Computed values

crystal	symmetry	case	theory	theoretical E_gap [eV]
GeBi3SbTe7	P3m1	-1.5% biaxial strain in the (0001) plane	rev-vdW-DF2	0.40